Computed values

With r²SCAN, we obtain for Sr₃RhIn₃Sn₂ (P6̄2m, no. 189) an occupation n_4d per Rh atom of 8.6, a centroid of the occupied Rh 4d PDOS (E_F = 0) of -1.64 eV, an occupation n_5s per In atom of 1.2, a centroid of the occupied In 5s PDOS (E_F = 0) of -5.51 eV, an occupation n_5p per In atom of 2.3 and a centroid of the occupied In 5p PDOS (E_F = 0) of -2.56 eV.
Calculations on Pd₈SbAs₂ (C2/m, no. 12) with r²SCAN yield an occupation n_4s per As atom of 1.6, a centroid of the occupied As 4s PDOS (E_F = 0) of -12.24 eV, an occupation n_4p per As atom of 3.4 and a centroid of the occupied As 4p PDOS (E_F = 0) of -5.03 eV.
Calculations on Ti3CoTe (P21/m) with r²SCAN yield an occupation n_5p per Te atom of 4.5 and a centroid of the occupied Te 5p PDOS (E_F = 0) of -4.98 eV.
Calculations on Au3InAl (P21/m) with r²SCAN yield an occupation n_3p per Al atom of 2.4 and a centroid of the occupied Al 3p PDOS (E_F = 0) of -4.67 eV.
Calculations on Ag₂Pt₃Se₈ (C2/m, no. 12) with r²SCAN yield an occupation n_4d per Ag atom of 9.7, a centroid of the occupied Ag 4d PDOS (E_F = 0) of -4.08 eV, an occupation n_5d per Pt atom of 8.4, a centroid of the occupied Pt 5d PDOS (E_F = 0) of -4.04 eV, an occupation n_4p per Se atom of 4.4 and a centroid of the occupied Se 4p PDOS (E_F = 0) of -3.27 eV.
Calculations on C₁₀H₁₆Li₄N₂O₁₀ (P1̄, no. 2) with r2SCAN+rVV10 yield an occupation n_2p per C atom of 2.4, a band center ε_2p − E_VBM of occupied C states of -5.52 eV, an occupation n_2p per O atom of 4.9, a band center ε_2p − E_VBM of occupied O states of -3.50 eV, an occupation n_2p per N atom of 3.4 and a band center ε_2p − E_VBM of occupied N states of -3.68 eV.
Calculations on Mg30NiMnO32 (P4/mmm) with r2SCAN+U yield an occupation n_3d per Ni atom of 8.2, a band center ε_3d − E_VBM of occupied Ni states of -3.88 eV, an occupation n_3d per Mn atom of 5.2, a band center ε_3d − E_VBM of occupied Mn states of -2.47 eV, an occupation n_2p per O atom of 5.5 and a band center ε_2p − E_VBM of occupied O states of -3.70 eV.
With r2SCAN+rVV10, we obtain for C6H6BBrO2 (P-1) an occupation n_2p per C atom of 2.9, a band center ε_2p − E_VBM of occupied C states of -4.23 eV, an occupation n_1s per H atom of 0.6, a band center ε_1s − E_VBM of occupied H states of -5.95 eV, an occupation n_2p per B atom of 1.3 and a band center ε_2p − E_VBM of occupied B states of -5.19 eV.
With r2SCAN+rVV10, we obtain for C₁₆H₁₇ClO₂Sn (Cc, no. 9) an occupation n_2p per C atom of 2.9, a band center ε_2p − E_VBM of occupied C states of -3.73 eV, an occupation n_2p per O atom of 4.7, a band center ε_2p − E_VBM of occupied O states of -3.35 eV, an occupation n_3p per Cl atom of 5.1 and a band center ε_3p − E_VBM of occupied Cl states of -2.20 eV.
Calculations on ZrIrPdZn (I-4m2) with r²SCAN yield an occupation n_4d per Zr atom of 3.1, a centroid of the occupied Zr 4d PDOS (E_F = 0) of -3.09 eV, an occupation n_5d per Ir atom of 8.2, a centroid of the occupied Ir 5d PDOS (E_F = 0) of -2.81 eV, an occupation n_4d per Pd atom of 9.2 and a centroid of the occupied Pd 4d PDOS (E_F = 0) of -3.81 eV.
Calculations on Mg₂In₃Ga₄ (C2/c, no. 15) with r²SCAN yield an occupation n_5s per In atom of 1.2, a centroid of the occupied In 5s PDOS (E_F = 0) of -5.21 eV, an occupation n_5p per In atom of 2.1, a centroid of the occupied In 5p PDOS (E_F = 0) of -3.68 eV, an occupation n_4s per Ga atom of 1.3 and a centroid of the occupied Ga 4s PDOS (E_F = 0) of -5.72 eV.
Calculations on CsRbCdH₄ (Cmcm, no. 63) with r²SCAN yield an occupation n_5p per Cs atom of 6.0, a band center ε_5p − E_VBM of occupied Cs states of -7.62 eV, an occupation n_4p per Rb atom of 6.0, a band center ε_4p − E_VBM of occupied Rb states of -10.63 eV, an occupation n_4d per Cd atom of 10 and a band center ε_4d − E_VBM of occupied Cd states of -6.68 eV.
Calculations on Li3VO4·8H2O (Pc) with r2SCAN+rVV10 yield an occupation n_3d per V atom of 2.9, a band center ε_3d − E_VBM of occupied V states of -2.28 eV, an occupation n_2p per O atom of 5.0, a band center ε_2p − E_VBM of occupied O states of -2.72 eV, an occupation n_1s per H atom of 0.4 and a band center ε_1s − E_VBM of occupied H states of -6.34 eV.
Calculations on Ti₄CoBi₂ (I4/mcm, no. 140) with r²SCAN yield an occupation n_6p per Bi atom of 3.8 and a centroid of the occupied Bi 6p PDOS (E_F = 0) of -3.00 eV.
With r²SCAN, we obtain for Ta2MoRh (P4/mmm) an occupation n_5d per Ta atom of 3.8, a centroid of the occupied Ta 5d PDOS (E_F = 0) of -2.97 eV, an occupation n_4d per Mo atom of 5.4, a centroid of the occupied Mo 4d PDOS (E_F = 0) of -2.54 eV, an occupation n_4d per Rh atom of 8.2 and a centroid of the occupied Rh 4d PDOS (E_F = 0) of -3.57 eV.
Calculations on C₆H₁₅N₃O₁₀P₂ (P2₁, no. 4) with r2SCAN+rVV10 yield an occupation n_2p per C atom of 2.6, a band center ε_2p − E_VBM of occupied C states of -5.06 eV, an occupation n_1s per H atom of 0.5, a band center ε_1s − E_VBM of occupied H states of -6.86 eV, an occupation n_3p per P atom of 1.1 and a band center ε_3p − E_VBM of occupied P states of -5.84 eV.
With r²SCAN, we obtain for CaLaNi₂Pt₆B₂ (Cmmm, no. 65) an occupation n_5d per Pt atom of 8.9, a centroid of the occupied Pt 5d PDOS (E_F = 0) of -4.01 eV, an occupation n_2p per B atom of 2.5 and a centroid of the occupied B 2p PDOS (E_F = 0) of -5.21 eV.
With r²SCAN, we obtain for Nb12RuSn3 (Pmmm) an occupation n_4d per Nb atom of 4.3, a centroid of the occupied Nb 4d PDOS (E_F = 0) of -2.00 eV, an occupation n_4d per Ru atom of 7.1, a centroid of the occupied Ru 4d PDOS (E_F = 0) of -2.73 eV, an occupation n_5s per Sn atom of 1.2 and a centroid of the occupied Sn 5s PDOS (E_F = 0) of -8.51 eV.
With r2SCAN+rVV10, we obtain for BaLaNiS₃ (Cmcm, no. 63) an occupation n_5p per Ba atom of 6.0, a band center ε_5p − E_VBM of occupied Ba states of -13.24 eV, an occupation n_5d per La atom of 1.9, an occupation n_4f per La atom of 0.2, a band center ε_4f − E_VBM of occupied La states of -1.97 eV and an occupation n_3d per Ni atom of 8.7.
With r²SCAN, we obtain for MnPd₉Ga₂ (P4/mmm, no. 123) an occupation n_4p per Ga atom of 2.0 and a centroid of the occupied Ga 4p PDOS (E_F = 0) of -3.88 eV.
With r²SCAN, we obtain for Y₂Nb₄Al₃N₃ (C2/c, no. 15) an occupation n_2p per N atom of 4.0 and a centroid of the occupied N 2p PDOS (E_F = 0) of -5.57 eV.
With r2SCAN+rVV10, we obtain for C₁₆H₁₅AgN₄O₃S (P1̄, no. 2) an occupation n_2p per N atom of 3.1, a band center ε_2p − E_VBM of occupied N states of -5.59 eV, an occupation n_1s per H atom of 0.7, a band center ε_1s − E_VBM of occupied H states of -6.33 eV, an occupation n_3p per S atom of 1.3 and a band center ε_3p − E_VBM of occupied S states of -6.61 eV.
Calculations on WIr2Pt4 (C2/m) with r²SCAN yield an occupation n_5d per W atom of 4.8, a centroid of the occupied W 5d PDOS (E_F = 0) of -3.83 eV, an occupation n_5d per Ir atom of 7.9, a centroid of the occupied Ir 5d PDOS (E_F = 0) of -3.55 eV, an occupation n_5d per Pt atom of 8.9 and a centroid of the occupied Pt 5d PDOS (E_F = 0) of -3.94 eV.
Calculations on La₂Co₂AlC (Immm, no. 71) with r²SCAN yield an occupation n_3p per Al atom of 2.3, a centroid of the occupied Al 3p PDOS (E_F = 0) of -2.14 eV, an occupation n_2p per C atom of 3.2 and a centroid of the occupied C 2p PDOS (E_F = 0) of -3.62 eV.
Calculations on La₂HfCo₉ (R3̄m, no. 166) with r²SCAN yield an occupation n_3d per Co atom of 7.8 and a centroid of the occupied Co 3d PDOS (E_F = 0) of -2.44 eV.
With r²SCAN, we obtain for Hf₂RhZn (P4/mmm, no. 123) an occupation n_5d per Hf atom of 3.2, a centroid of the occupied Hf 5d PDOS (E_F = 0) of -2.60 eV, an occupation n_4d per Rh atom of 8.3, a centroid of the occupied Rh 4d PDOS (E_F = 0) of -3.35 eV, an occupation n_3d per Zn atom of 9.9 and a centroid of the occupied Zn 3d PDOS (E_F = 0) of -7.56 eV.
With r2SCAN+rVV10, we obtain for Ba4TiSb4 (P42/nmc) an occupation n_5p per Ba atom of 6.0, a band center ε_5p − E_VBM of occupied Ba states of -13.42 eV, an occupation n_3d per Ti atom of 2.8, a band center ε_3d − E_VBM of occupied Ti states of -1.35 eV, an occupation n_5s per Sb atom of 1.8 and a band center ε_5s − E_VBM of occupied Sb states of -8.10 eV.
Calculations on Zr6NbBi2 (P-62m) with r²SCAN yield an occupation n_6p per Bi atom of 3.6 and a centroid of the occupied Bi 6p PDOS (E_F = 0) of -3.50 eV.
Calculations on Ca₃Pd₇As₄ (C2/m, no. 12) with r²SCAN yield an occupation n_4d per Pd atom of 9.3, a centroid of the occupied Pd 4d PDOS (E_F = 0) of -3.18 eV, an occupation n_4s per As atom of 1.7, a centroid of the occupied As 4s PDOS (E_F = 0) of -11.70 eV, an occupation n_4p per As atom of 3.9 and a centroid of the occupied As 4p PDOS (E_F = 0) of -3.84 eV.
Calculations on Rb₃MgHg₂Cl₉ (P3̄m1, no. 164) with r2SCAN+rVV10 yield an occupation n_4p per Rb atom of 6.0, a band center ε_4p − E_VBM of occupied Rb states of -9.12 eV, an occupation n_5d per Hg atom of 10, a band center ε_5d − E_VBM of occupied Hg states of -5.49 eV, an occupation n_3p per Cl atom of 5.7 and a band center ε_3p − E_VBM of occupied Cl states of -1.66 eV.
With r²SCAN, we obtain for Pd8Pt2Bi (C2/m) an occupation n_6p per Bi atom of 2.9 and a centroid of the occupied Bi 6p PDOS (E_F = 0) of -4.59 eV.
With r²SCAN, we obtain for Ti₂Pt₃Al (Cmmm, no. 65) an occupation n_3d per Ti atom of 2.9, a centroid of the occupied Ti 3d PDOS (E_F = 0) of -2.47 eV, an occupation n_5d per Pt atom of 8.9, a centroid of the occupied Pt 5d PDOS (E_F = 0) of -4.50 eV, an occupation n_3p per Al atom of 2.4 and a centroid of the occupied Al 3p PDOS (E_F = 0) of -4.95 eV.